Simulation summary

When Cu2NiSiO6 (space group R3) is calculated with r²SCAN+U, the calculated min. direct gap is 0.39 eV.
We ran HSE06 on NH4CrCl3 (space group Pnma) and found that its calculated min. direct gap is 1.28 eV.